[r2SCAN+rVV10] monolayer HfS2 on a Mo (110) electrode (remark: the sheet didn't stay whole): unrelaxed work of separation = 2.28 J/m², spacing = 2.04 Å, work function of the contact = 4.62 eV, change of vacuum level on adding the sheet = 0.268 eV
[r2SCAN+rVV10] 3C-Ag (111)/cubic GaP (111)B stack (remark: this method failed a lab check: work of separation): work of separation = 1.45 J/m²
[r2SCAN+rVV10] rhombohedral Ca2PI (10-14)/hexagonal GdInO3 (10-10) stack: work of separation = 1.55 J/m², shortest distance across = 2.25 Å, interface dipole = 0.610 eV
[r2SCAN+rVV10] face-centered cubic Al (110)/hexagonal CaP (10-10) stack: shortest distance across = 2.42 Å, interface dipole = 1.48 eV